Simulation summary

Si(100)-(2×1):F with one F per dimer atom, etch step (*Si)2(*SiF)SiF + HF(g) → (*Si)2SiF2 + *SiHF (HF breaking the Si-Si dimer bond; doped with P; P in place of a subsurface Si, two bonds from the site), in-plane cell area of 1.18 nm² | HSE06-D3(BJ)//r2SCAN+rVV10 (remark: not checked against measurements; a state is metallic, and so sensitive to the k-mesh; its electronic state is in doubt) | ΔE$_{ads}$ prior to reaction (< 0 when bound): -0.31 eV